Simulation summary

Compound	Space group	Theory	Remark	K_0 [GPa]
Co5 Cu1	P-62m	DFT (PBEsol)	-	231
Au1 Cl1 I2 K4	P2/m	MACE-MPA-0+D3(BJ) (machine-learned potential)	-	16
Cd5SeTe4	I-4m2	PET-OMat-S (machine-learned potential)	-	36
Cu3 Hg2	C2/m	DFT (r2SCAN)	-	103
Ca4 Se5 Zn1	I-4m2	SevenNet-l3i5 (machine-learned potential)	-	37
Mg2NiZn	Fm-3m	PET-OMat-S (machine-learned potential)	-	71
Ag1 Al1 Cl6 Cs1 Fr1	F-43m	DFT (PBEsol)	-	33
N3 P5 Sn4	R3	PET-OMAD-S (machine-learned potential)	-	85
MgCd3Hg2Se6	P3m1	DFT (PBEsol)	-	51
Ru1 Ti2	I4/mmm	DFT (r2SCAN)	-	175
Ge5 Pb1 Si2	P3m1	DFT (PBEsol)	-	63
Al1 Cu1 In4 Se8	P-42m	PET-OMAD-S (machine-learned potential)	-	32
Ag2 Ga1 O4 Tl1	P-3m1	DFT (PBEsol)	-	124
Ti2MoTe6	C2/m	rVV10	-	33
Ga3 La2 Sc1	P4/mmm	DFT (r2SCAN)	-	63
ordered InP₀.₆As₀.₄	Imm2	PET-OMAD-S (machine-learned potential)	-	60
AgPbSb	F-43m	DFT (PBEsol)	-	64
O6 Sc2 Sn1 Zn1	R3	MACE-MPA-0 (machine-learned potential)	-	143
Cs4 Hg1 P2	R-3m	GAM	-	12
Ge3 Mg1 Zn2	Cmmm	DFT (PBEsol)	-	69
Al1 N1 Sc3	P6₃/mmc	DFT (PBEsol)	-	87
Al3 Co1 Ni2	P4/mmm	DFT (r2SCAN)	-	183
Ag1 Al2 Cu1	Pmmm	PET-OMAD-S (machine-learned potential)	-	108
Si1 Zn2	Immm	DFT (PBEsol)	doubtful: two programs disagree under PBEsol	80